Computed values

Calculations on an MFM capacitor of P4mm-phase PbTiO3 (001) with its O-terminated IrO2(110) top and bottom electrodes shorted (11 cation planes thick, ending in TiO2, rutile IrO2 strained to fit the film, abrupt single-domain model) with r2SCAN+rVV10 (remark: not checked against measurements; an electrode reconstructed; a band edge is near the Fermi level in r2SCAN+rVV10, so carriers may spill into the film) yield a ratio of the out-of-plane polarization in the middle of the film to that of the bulk of 87 %. Calculations on a short-circuited Pt(001)/BaTiO3(001)/Pt(001) capacitor with a tetragonal P4mm film (17 cation planes, TiO2-terminated, fcc Pt strained to the film, abrupt single-domain model, Hf in place of all the outermost cations at the top interface, polarized toward the top interface) with r2SCAN+rVV10 (remark: not checked against measurements) yield a ratio of the out-of-plane polarization in the middle of the film to that of the bulk of 104 %.